Q: What does r2SCAN+rVV10 give for tricarbonyl(2,3-dimethylbutadiene)ruthenium adsorbed on TiN(111), with a full layer of O in the places of the next N (molecular adsorption, coverage 1.08 nm⁻²) (remark: an idealized termination)?
A: The closest nonbonded contact between adsorbate O and surface Ti is 3.45 Å.